r2SCAN gives a Ga atom (neighbours O at 1.83, 1.84, 1.86 and 1.91 Å; nearest metal Zn at 3.05 Å; 2.6 Å from the defect) at interstitial H (charge 0; as H on metal; nearest metals Zn at 1.8 Å, Ga at 2.6 Å, Ga at 2.7 Å, Ga at 2.8 Å and Ga at 2.9 Å) in amorphous Ga-Zn-O with Ga:Zn = 1:1 (remark: a learned potential made the glass; this form is never the stable one in HSE06) a net s spin on the atom (in its PAW sphere) of -0.002 electrons, a net p spin on the atom (in its PAW sphere) of -0.003 electrons and a net d spin on the atom (in its PAW sphere) of -0.001 electrons.
r2SCAN+rVV10 predicts that the reaction P=O + HF → P(F)-OH of one molecule with one P=O bond in amorphous phosphosilicate with a 1:8 phosphorus-to-silicon atom ratio (represented by Si32P4O74) (at one 1.45 Å bond picked as typical, with the attacked P bonded to O at 1.45, O at 1.55, O at 1.55 and O at 1.59 Å, and the double bond's O to 1 P, in the product) (remark: the glass is a bond-switching model) has a Bader charge of the attacked P of 3.82 e, a Bader charge of the double bond's O of -1.42 e, a Bader charge of the molecule's F of -0.82 e and a Bader charge of the transferred H of 0.67 e.
DD-RSH-CAM gives a B interstitial defect in HZO in Cmmm, orthorhombic a distance from the B atom to its nearest neighbour, O (charge +3) of 1.49 Å, a distance from the B atom to its nearest neighbour, O (charge -3) of 1.55 Å, a distance from the B atom to its nearest neighbour, O (charge -4) of 1.56 Å and a distance from the B atom to its nearest neighbour, O (charge -5) of 1.56 Å.
HSE06 on r2SCAN geometries predicts that a Zn atom (neighbours O at 1.91, 1.91 and 2.02 Å; H at 1.71 Å; nearest metal Zn at 2.83 Å; 1.71 Å from the defect) at interstitial H (charge -1; as H on metal; nearest metals Zn at 1.7 Å, Zn at 1.7 Å, Zn at 2.8 Å, Ga at 2.8 Å and Zn at 3.1 Å) in amorphous Ga-Zn oxide (Ga:Zn = 1:2) (remark: such values missed their lab check; a learned potential made the glass; usually not the lowest form at this charge) has a quadrupole coupling C_Q of ⁶⁷Zn of -22.2 MHz and a field-gradient asymmetry η of 0.42.
r2SCAN + Landauer transport gives the Cu(111) / Rh(111) heterojunction, both fcc (mean of 3 small samples, listed from the bottom up, matched at 13:12 surface cells, strained by up to 1.1%, each crystal's close-packed rows turned from the last one's by 16°, with about 50% of the atoms exchanged at random between the two interfacial planes) (remark: this method missed its lab check on sharp joins of pure metals; the mixing is imposed, and needn't be stable; it has moments that may be an artifact) a specific resistance of 0.763 fΩ m².
ωB97M-V/SMD//B3LYP-D4 with 12 explicit outer waters plus a DLPNO-CCSD(T) correction found without them predicts that the aqueous equilibrium [SiO2(C2H3O2)(OH)]²⁻ + C2H4O2 + H2O ⇌ [Si(C2H3O2)2(OH)4]²⁻ (ligand, in any protonation state: acetate) (remark: not checked against measurements, and ωB97M-V/SMD's mean absolute error on binding constants is 1.8 log units) has a log10 of the equilibrium constant at 25 °C of -2.7.
HSE06 on r2SCAN geometries predicts that SnO2 (P42/mnm) with Ce on 4.17% of the Sn sites (1.1×10²¹ cm⁻³) (periodic array of neutral dopants, at the undoped r2SCAN lattice, no spin-orbit coupling) (remark: not checked against measurements) has a mean energy of the Ce f level in the conduction band (above the valence band edge) of 4.39 eV, a bottom of the Ce f level in the conduction band (above the valence band edge) of 4.16 eV, a top of the Ce f level in the conduction band (above the valence band edge) of 4.68 eV, a filling of the Ce f level in the conduction band of 0.0 % and a share on Ce of the Ce f level in the conduction band of 91 %.
transition-state theory on r2SCAN-D4//PBE0-D3(BJ) predicts that the gas-phase reaction WMe6 + NH3 → WMe5(NH2) + CH4 (remark: not checked against measurements; the barrier from the reactants' complex may be much higher) has a log10 of the rate per molecule in s⁻¹ under 100 Pa of the co-reactant (200 °C) of -4.8, a log10 of the rate per molecule in s⁻¹ under 100 Pa of the co-reactant (300 °C) of -3.6 and a log10 of the rate per molecule in s⁻¹ under 100 Pa of the co-reactant (400 °C) of -2.8.
DD-RSH-CAM gives interstitial Na in YAG (Y3Al5O12) in Ia-3d a distance from the Na atom to its nearest neighbour, O (charge +1) of 1.99 Å and a distance from the Na atom to its nearest neighbour, O (charge 0) of 1.99 Å.
r2SCAN gives a Ge-on-Ga substitution neighboring a H interstitial defect in beta-gallium oxide in C2/m, monoclinic (charge 0, at a 4-fold site of Ga, C1 symmetry, local vibrational mode: the highest of 3, mainly a stretch of Ge-H) an isotope shift of the harmonic wavenumber (D in place of the defect's H) of -575.3 cm-1 and a harmonic H/D wavenumber ratio (D in place of the defect's H) of 1.403.
DD-PBE0 predicts that the O2 interstitial in amorphous InGaZnO4 (at a site beside a void where it rests at charge 0 as a triplet O2 molecule, with O bonded to no metal, and O bonded to Zn at 2.25 Å) (remark: a learned potential made the glass; not checked against measurements, and a related check on crystals missed; one site in one model) has a transition level below conduction band (0/-2) of 1.03 eV, a transition level below conduction band (0/-1) of 1.23 eV and a transition level below conduction band (-1/-2) of 0.83 eV.
r2SCAN+rVV10 gives wurtzite ZnO with 50% Mg on the cation sublattice ((0001) film at -1% biaxial strain, one quasi-random Zn24Mg24O48 cell, uniform polarization reversal through the layered hexagonal structure) (remark: not checked against measurements) a switching barrier of 233.6 meV per formula unit and an energy of the reversed state relative to the start, with the dopants left in place of 0.0 meV per formula unit.
harmonic transition-state theory on r2SCAN+rVV10//rev-vdW-DF2 gives N(CH3)3* → CH3N(CH2)CH3* + H* on the Al-terminated θ-CuAl2(001) surface (remark: the same calculation in rev-vdW-DF2 missed its lab check on barriers) a log10 of the forward rate constant in s⁻¹ (200 °C) of -1.4, a log10 of the forward rate constant in s⁻¹ (300 °C) of 1.0, a log10 of the forward rate constant in s⁻¹ (400 °C) of 2.8, a log10 of the backward rate constant in s⁻¹ (300 °C, per site at unit coverages) of 2.9 and a log10 of the reaction probability per collision from the gas (300 °C) of -7.1.
transition-state theory on r2SCAN-D4//PBE0-D3(BJ) predicts that the gas-phase reaction HfMe4 + H2O → HfMe3(OH) + CH4 (remark: not checked against measurements; a structure keeps a stray imaginary mode; the reactants first form a complex; the barrier from the reactants' complex may be much higher) has a log10 of the rate per molecule in s⁻¹ under 100 Pa of the co-reactant (200 °C) of 4.6, a log10 of the rate per molecule in s⁻¹ under 100 Pa of the co-reactant (300 °C) of 4.3 and a log10 of the rate per molecule in s⁻¹ under 100 Pa of the co-reactant (400 °C) of 4.2.
r2SCAN gives the polar Pca2₁ phase of Hf0.5Zr0.5O2 with 3.12 cat.% Mg and compensating vacancies on 1.56% of O sites ((111) film at +2% biaxial strain, one quasi-random Zr16Hf15MgO63 cell, uniform polarization reversal with the polar and spacer layers swapping roles) (remark: not checked against measurements) an energy of the reversed state relative to the start, with the dopants left in place of 11.2 meV per formula unit and a spontaneous polarization (half the charge switched along c) of 42.5 μC/cm².
ωB97M-V/C-PCM//B3LYP-D4 predicts that B–O bond cleavage in the borosilicate glass cluster model [B(OH)F2-OSiH3]⁻ by OH⁻ in aqueous solution (3 further explicit waters, etchant at 1 mol/L, dissociative path) (remark: this method missed its lab check; the change with temperature is unreliable; continuum solvation is poor at so high a charge) has a log10 of the Eyring rate per bond in s⁻¹ (80 °C, 1 mol/L of etchant) of -2.8.
r2SCAN gives the bound vacancy–carbon pair in ruthenium in P63/mmc, hexagonal (remark: not checked against measurements) a log10 of the vacancies per host atom needed to trap half of the C (100 °C) of -13.9, a log10 of the vacancies per host atom needed to trap half of the C (400 °C) of -8.2 and a log10 of the vacancies per host atom needed to trap half of the C (800 °C) of -5.5.
a collision-limit estimate on ωB97M(2)//PBE0-D3(BJ) with Lindemann falloff predicts that the gas-phase reaction SiI3CH3 → CH3 + SiI3 (remark: not checked against measurements) has a log10 of an upper bound on the rate constant in s⁻¹ (300 °C, in 100 Pa of N2) of -14.4.
RPBE//r2SCAN+rVV10 gives the reaction NH2(surface) + HF(g) → F(surface) + NH3(g) on structurally rearranged NH2- and NH-functionalized amorphous Si3N4 with fluorine in place of 2.6 NH2 groups per square nanometer (1.16 nm² cell) (remark: not checked against measurements; its edge-sharing tetrahedra may be unusually reactive; one patch of a glass that a learned potential made) a mean reaction energy (from zero up to this coverage) of -1.07 eV and a mean reaction energy (from 1.7 per nm² up to this coverage) of -0.96 eV.
r2SCAN+rVV10 gives a short-circuited TiN(111)/Hf0.5Zr0.5O2(001)/TiN(111) capacitor with a polar Pca2_1 film and Ti-terminated electrodes (8 cation planes thick, ordered alloy, rock-salt TiN strained to fit the film, abrupt single-domain model, polarization counted from cubic fluorite, with 1/2 F added for each outermost cation at its top interface, polarized away from the top interface, at the interface that the polarization points away from) (remark: not checked against measurements) a distance from the film's outermost cations to the electrode's first plane of 2.90 Å, a buckling of the electrode's first plane of 0.19 Å, a Bader charge of the nearer half of the electrode of 7.53 e/nm², a mean Bader charge of the film's outermost F of -0.82 e, a mean Bader charge of the film's outermost O of -1.39 e and a greatest height of the film's F beyond its outermost cations of 1.56 Å.
B3LYP-D4/C-PCM predicts that the second transition state in the aqueous cleavage of the Si-O bond of Si(OSi(OH)3)2F-OSi(OH)3 (a cluster model of SiO2) by water (helped by H3PO4) (3 further explicit waters, etchant at 1 mol/L, associative path; at this point: H transfer) has a Si-O distance (bond to the leaving group) of 1.649 Å and a magnitude of the imaginary frequency of 478 cm-1.
B3LYP-D4/C-PCM with no outer waters predicts that aqueous [MoF(OH)(H2O)4]⁺ (octahedral, quartet) has a O-H bond length of the most positive H of 0.973 Å, a zero-point energy of 296.0 kJ/mol and a coordination number of Mo of 6.
r2SCAN+rVV10 gives an N atom (in a molecule with no bond to the surface; bonded to 2 C and Si) of intact adsorbed SiMe2(NMe2)2 on α-cristobalite SiO2(101) slab with single (Q3) silanols at a coverage of 4.9 nm⁻² (coverage 0.61 per nm²) a bond length N-C of 1.45 Å, a bond length N-Si of 1.71 Å and a height above the adsorbate-free surface's top heavy atom of 2.2 Å.
r2SCAN+rVV10//rev-vdW-DF2 gives BOC(CF3)(CHC(CF3)(O))* on Rh(111) (remark: the same calculation in rev-vdW-DF2 missed its lab check; the slab's lower magnetic state isn't used) a formation energy (against BH3(g), H2O(g), CH4(g), HF(g) and H2(g)) of 6.29 eV.